First-principles data

crystal  symmetry  functional  remark  enthalpy of mixing ΔH_mix from the P21/m end members V2O5 and Nb2O5 [meV/atom]
Nb3VO10  Pm  MS1  doubtful: it includes the strain energy of another functional's geometry  24.62